{"compound": "an N vacancy with added H near the interface of SiO2 on the polar faces of GaN", "system": "1.3 Å into the GaN from interface 1, the Ga face, (0001), of GaN against SiO2", "method": "HISS", "remark": "one site in one model; the defect moves or rebonds away from this site; includes a wider rearrangement of the stack; an unsure charge correction; its depth differs with its charge; not checked against measurements", "binding energy Eb referenced to an isolated H atom, positive for a bound state, with the defect charge unchanged at +2 [eV]": 2.89, "H binding energy relative to the gas-phase atom (positive when bound, EF midway between the VBM and CBM of GaN) [eV]": 2.20}
{"compound": "complex of hydrogen with silicon-site nitrogen close to where HfO₂ meets (001)-oriented Si", "system": "d = 1.8 Å into Si, interface 1: upper Si(001)/HfO₂", "method": "HISS", "remark": "one site in one model; includes a wider rearrangement of the stack; its rebonding leaves an atom further out short of a bond; its depth differs with its charge; not checked against measurements", "binding energy Eb referenced to an isolated H atom, positive for a bound state, with the defect charge unchanged at -2 [eV]": 4.46}